Calculated properties

We ran optB86b-vdW on Mo5W (space group P4/mmm) (in the unit cell of Ta5W) and found that its N(E) within ~0.2 eV of EF is 0.629 states/eV per atom.
We ran HSEsol on Ag2CdPbO4 (space group I-42m) and found that its calculated band gap Eg is 0.0 eV.
When BiVO4 (space group C2/m) is calculated with HSE06, the calculated band gap Eg is 3.9 eV.
We ran optB88-vdW on GeS2 (space group Pnnm) (remark: without LO-TO splitting) and found that its highest phonon wavenumber at q = 0 (without LO–TO splitting) is 438 1/cm.